* Pd$_7$Ti$_2$ in No. 12: DFT-PBEsol near-Fermi-level density of states (DOS, window half-width ≈ 0.2 eV) 0.727 states/eV per atom